DFT results

According to PET-OMAD-S (machine-learned potential), In2GaP3 in I-4m2 (remark: without LO-TO splitting) has a highest-frequency Γ mode without LO–TO splitting of 336 cm⁻¹.